r2SCAN gives Cu2CdSiSTe2Se (space group Cm) (remark: without LO-TO splitting) a maximum zone-center phonon frequency (no LO-TO splitting) of 435 cm^-1.
HSE06 predicts that Mo3Si4 (space group I4/mmm) has a density of states N(E) averaged over approximately EF ± 0.2 eV of 0.217 states/eV per atom.
PBEsol predicts that ordered In0.6Ga0.4P0.4Sb0.6 (space group R3m) has a volume per atom of 28.6 A^3/atom.
LDA predicts that Mg3GeN3 (space group R-3) has a calculated bandgap energy of 2.15 eV.
PBEsol predicts that Si6Sn2CGe3 (space group Fmm2) has a Hill shear modulus of 38.22 GPa, a Hill Young's modulus EH of 98.06 GPa, a max. Γ phonon freq. (computed cell) of 668.8 cm^-1, a mixing energy relative to Si2CGe and Si2SnGe in the Fmm2 structure of 27.55 meV per atom, a Poisson's ratio (Hill) of 0.283 and a longitudinal acoustic velocity (polycrystalline average) of 5.551 km s⁻¹.
HSE06 predicts that Sr2CaSnTe2Se2 (space group P2/m) (+3.6% shear strain between [001] and [010]) has a calculated bandgap energy of 2.28 eV.
PBEsol predicts that K2LiScI2Br4 (space group I4/m) (+1.5% biaxial strain in the (110) plane, other dimensions held) has a static εr of 14.4.
PET-OMat-S (machine-learned potential) gives Cd3HgTe4 (space group R3m) (+2.25% uniaxial strain along [1-100], other dimensions held) (remark: without LO-TO splitting) a maximum zone-center phonon frequency (no LO-TO splitting) of 141 cm^-1.
r2SCAN+rVV10 predicts that ordered Sn0.6Ge0.2Si0.2 (space group R3m) (remark: doubtful: it includes the strain energy of another functional's geometry) has a ΔHf of 0.10 eV atom⁻¹.
r2SCAN gives LaAgOS (space group Cmme) a Hill shear modulus of 26.94 GPa, a Hill Young's modulus EH of 72.45 GPa, a Poisson's ratio (Hill) of 0.345, a longitudinal acoustic velocity (polycrystalline average) of 4.274 km s⁻¹ and a shear sound speed (polycrystalline) of 2.080 km s⁻¹.
r2SCAN+D3(BJ) predicts that tetragonal antiperovskite Li2HOCl has a ΔHf of -1.86 eV atom⁻¹.
r2SCAN+SOC gives ordered CdS0.2Se0.6Te0.2 (space group I4mm) a density of states N(E) averaged over approximately EF ± 0.2 eV of 0.089 states/eV per atom.